Calculated properties

Crystal	System	Functional	Shortest O-Rh distance [Å]	Bader charge of the O solute [e]	Expansion normal to the boundary, relative to the clean one [Å]
O at the Σ5(001) twist GB in fcc Rh	interstitial, 1.38 solute atoms per nm²	r²SCAN	1.94	-0.87	0.07